We ran HSEsol on a (112̄0)-oriented rhombohedral Zr₂AlC surface (R3̄m, No. 166) (9.9 Å film) and found that its work function Φ is 3.0 eV.
When a (101)-oriented tetragonal Mn₂FeB₂ surface (P4/mbm, No. 127) (9.0 Å film) is calculated with PBEsol, the γ_surf is 3.5 J/m².